PET-OMat-S (machine-learned potential) predicts that AuCuSb<sub>2</sub> in No. 164 (remark: without LO-TO splitting) has a highest-frequency Γ mode without LO–TO splitting of 178 cm^-1. DFT-PBE gives HfMoN2 in P-6m2 (remark: without LO-TO splitting) a highest-frequency Γ mode without LO–TO splitting of 520 cm^-1. WC predicts that PbSnSSe in No. 160 (remark: without LO-TO splitting) has a highest-frequency Γ mode without LO–TO splitting of 188 cm^-1. DFT-PBEsol gives PtNiGeSi in No. 99 (remark: without LO-TO splitting) a highest-frequency Γ mode without LO–TO splitting of 305 cm^-1. PET-MAD-S 1.6+D3(BJ) (machine-learned potential) gives GaAlPSb in No. 160 (remark: without LO-TO splitting) a highest-frequency Γ mode without LO–TO splitting of 379 cm^-1. PET-OMat-S (machine-learned potential) gives Al<sub>5</sub>P<sub>2</sub>As<sub>3</sub> in No. 119 (remark: without LO-TO splitting) a highest-frequency Γ mode without LO–TO splitting of 444 cm^-1. DFT-PBE gives HfZrCN in P4/mmm (remark: without LO-TO splitting) a highest-frequency Γ mode without LO–TO splitting of 532 cm^-1. DFT-PBEsol predicts that Hf<sub>2</sub>TiC<sub>3</sub> in No. 65 (remark: without LO-TO splitting) has a highest-frequency Γ mode without LO–TO splitting of 674 cm^-1. r2SCAN+D3(BJ) predicts that WMoSSe<sub>3</sub> in No. 31 (remark: without LO-TO splitting) has a highest-frequency Γ mode without LO–TO splitting of 405 cm^-1. PET-OMat-S (machine-learned potential) gives rhombohedral HfNbW₂C₃ in R3m (remark: without LO-TO splitting) a highest-frequency Γ mode without LO–TO splitting of 678 cm^-1. PET-OMat-S (machine-learned potential) predicts that WGeSi in No. 8 (remark: without LO-TO splitting) has a highest-frequency Γ mode without LO–TO splitting of 376 cm^-1. DFT-PBEsol gives Ta<sub>2</sub>Nb<sub>2</sub>C<sub>3</sub> in No. 160 (remark: without LO-TO splitting) a highest-frequency Γ mode without LO–TO splitting of 704 cm^-1.